{"formula": "initially bare amorphous InGaZnO₄, then with 3.4 HF per nm² added", "case": "recoil ejection of InF from the surface, single trajectory, 13.99 eV kick to the whole InF group along the outward normal (4 In-O surface bonds, In 1.92 Å below the topmost atom), 1.16 nm² cell at 0 K, fragment taken as the kicked atoms with the ligands they carried, less any lost on the way", "xc": "r²SCAN molecular dynamics", "remark": "a learned potential made the glass", "drag-back force on the escaping fragment at 119.8 fs [eV/Å]": 2.51, "drag-back force on the escaping fragment at 157.3 fs [eV/Å]": -1.24, "drag-back force on the escaping fragment at 196.3 fs [eV/Å]": 0.89}
{"formula": "N-covered (13.8 atoms/nm²), Al/Sc-terminated Al₃Sc(111) surface with one C adatom added", "case": "in-plane cell area 1.16 nm²", "xc": "optB88-vdW//rev-vdW-DF2", "remark": "the same calculation in rev-vdW-DF2 missed its lab check on clean surfaces; the surface itself rearranges; the layer rearranges into a higher form than its reference, and a lower one may exist; an adsorbed atom has sunk below the surface; an adsorbed state may be short-lived; the layer has a lower arrangement that the search missed; the layer is metastable; the clean surface was searched harder than the layer", "coverage-induced change in adsorption energy from the clean surface (positive if weaker) [eV]": 1.32}
{"formula": "adsorbed NF₃ on clean In₀.₅Ga₀.₅As(110)", "case": "adsorbed as the whole molecule, 0.69 per square nanometre", "xc": "r²SCAN+rVV10", "remark": "the alloy is an ordered stand-in; at best metastable, as a reacted form is lower in r2SCAN+rVV10", "closest nonbonded contact between adsorbate N and surface In [angstrom]": 2.84, "maximum adsorption-induced F–N bond length change [angstrom]": -0.010}
{"formula": "diffusion of the pair of substitutional Ta and a vacancy on Si sites along the (211) twin boundary in C11b MoSi2", "xc": "GGA-PBEsol", "remark": "not checked against measurements", "energy barrier to migration along [12̄0] [eV]": 3.44, "energy barrier to migration along [215̄] [eV]": 3.80, "migration barrier along the easiest direction, referenced to bulk [eV]": 2.20}